DFT results

- Au3Ga (Immm): MACE-MPA-0 (machine-learned potential) (remark: doubtful: it relaxed to a cell whose proportions differ from the given one's by over 8%) shear modulus (Hill average) 12.38 GPa, Young's modulus (Hill average) 35.80 GPa, Poisson's ratio (Hill average) 0.446, longitudinal speed of sound in a polycrystal 2.870 km/s, transverse speed of sound in a polycrystal 0.895 km/s, elastic Debye temperature 116.3 K
- BaAu2BiSb (P21/m): PET-OMat-S (machine-learned potential) shear modulus (Hill average) 15.67 GPa, Young's modulus (Hill average) 42.89 GPa, Poisson's ratio (Hill average) 0.369, longitudinal speed of sound in a polycrystal 2.738 km/s, transverse speed of sound in a polycrystal 1.249 km/s, elastic Debye temperature 137.2 K
- La2SiBr2 (P-3m1): r2SCAN+D3(BJ) shear modulus (Hill average) 14.72 GPa, Young's modulus (Hill average) 37.07 GPa, elastic constant C11 67.26 GPa, elastic constant C12 21.87 GPa, elastic constant C13 14.26 GPa
- Ag4IrCu3 (C2/m): SevenNet-0 (machine-learned potential) shear modulus (Hill average) 31.38 GPa, Young's modulus (Hill average) 86.43 GPa, Poisson's ratio (Hill average) 0.377, longitudinal speed of sound in a polycrystal 3.823 km/s, transverse speed of sound in a polycrystal 1.697 km/s, elastic Debye temperature 228.6 K
- Co2Al (P63/mmc): MACE-MPA-0 (machine-learned potential) shear modulus (Hill average) 58.25 GPa, Young's modulus (Hill average) 158.4 GPa, elastic constant C11 314.7 GPa, elastic constant C12 149.1 GPa, elastic constant C13 103.2 GPa, elastic constant C33 357.8 GPa
- Ba2SrZn3In9 (Fmm2): PET-MAD-S 1.6 (machine-learned potential) shear modulus (Hill average) 26.98 GPa, Young's modulus (Hill average) 67.23 GPa, Poisson's ratio (Hill average) 0.246, longitudinal speed of sound in a polycrystal 3.494 km/s, transverse speed of sound in a polycrystal 2.028 km/s, elastic Debye temperature 223.7 K
- In7NP3As3 (R3m): SevenNet-0 (machine-learned potential) shear modulus (Hill average) 18.68 GPa, Young's modulus (Hill average) 49.97 GPa, elastic constant C11 82.23 GPa, elastic constant C12 41.22 GPa, elastic constant C13 31.23 GPa, elastic constant C33 88.74 GPa
- Ti4RuPt (P4/mmm): MACE-MPA-0 (machine-learned potential) shear modulus (Hill average) 69.35 GPa, Young's modulus (Hill average) 184.5 GPa, elastic constant C11 286.1 GPa, elastic constant C12 125.7 GPa, elastic constant C13 136.3 GPa, elastic constant C33 258.5 GPa